{"formula": "Ni8Pt(100) surface", "sg": "I4/mmm", "case": "11.2 Å film", "xc": "DFT-PBEsol", "nearest-neighbor distance averaged over all atoms [angstrom]": 2.410, "geometric slab thickness excluding atomic radii [angstrom]": 9.767, "shortest interatomic contact [angstrom]": 2.334}